Calculated properties

| compound | symmetry | system | functional | formation enthalpy [eV] |
|---|---|---|---|---|
| ordered Ge0.875Si0.125 | #6 | neutral Ge monovacancy (site 2 of 7), supercell size: 32 atoms, chemical potential limit: Si-rich | PBEsol | 2.4 |